DFT results

[r²SCAN+rVV10] C24H16Cu4N30 [P-1]: stiffness coefficient c45 = -2.3 GPa, stiffness coefficient c46 = 0.7 GPa, stiffness coefficient c56 = -1.1 GPa
[r²SCAN] LaPd2Al2 [I4/mmm, tetragonal]: unscreened Drude plasma energy = 5.66 eV, smallest principal Drude plasma energy ħω_p = 3.57 eV, lowest bulk plasmon energy = 12.81 eV, plasmonic quality factor −ε1/ε2 at 633 nm = 1.0, solar absorptance of an opaque sample = 32 %, light transmittance τv of a 10 nm layer = 40 %
[r²SCAN] KNO3 [R3m]: in-plane (ab) electron effective mass = 2.2 m0, electron m* (∥ c) = 7.9 m0
[r²SCAN] LaMgAl [P-62m, hexagonal]: L* value = 84, a* coordinate in CIELAB color space = 0.00, b* = 0.00, CIELAB chroma C* = 1